Calculated properties

1. c-Si, Se_Si-B_Si pair, lowest-energy configuration for each charge state: DD-r2SCAN min eig(P_ij), elastic dipole tensor, q = +1, E_F − E_VBM = 0 (positive for expansion) -7.6 eV, second-largest principal value of the elastic dipole tensor P_ij at q = +1 with the Fermi level at the valence band edge (positive sign for expansion) -7.6 eV, highest principal component of the elastic dipole tensor, P_max (charge state +1, Fermi level at the valence band maximum, positive for expansion of the host) -3.7 eV
2. clean rutile GeO2(110) slab, ordered monolayer of the amine C10H6F17N (R-NH2 → RNH2*, R = 1H,1H,2H,2H-perfluorodecyl), packing density 2.24 molecules/nm², 2 per supercell: rev-vdW-DF2 (remark: this kind of calculation missed its lab check; sensitive to the slab's thickness; such changes were mostly too negative) ΔWF upon coating (vacuum-level offset, band bending not included) -1.56 eV
3. an extra Sc atom in organosilicate glass (SiCOH) with one methyl group to each Si, charge +1, mean over cells: r2SCAN+rVV10 on r2SCAN geometries (remark: not checked against measurements; the glass is a bond-switching model; a lower path may be missing; a saddle is unconfirmed; charge or spin leaves the guest in some cells) migration energy barrier to a distance of 10 Å, referenced to the lowest site 4.31 eV
4. MoCl5 adsorbed on fluorinated bixbyite In2O3(111), with 3.4 bridging F per nm², coverage 0.56 per nm², reacted: split into MoOCl4 (with O from the surface, on F and In) and Cl (on In), 1 Mo-Cl bond opened: rev-vdW-DF2//r2SCAN+rVV10 (remark: not checked against measurements; other products may be lower) energy of reactive adsorption from the gas phase, negative for exothermic adsorption -2.93 eV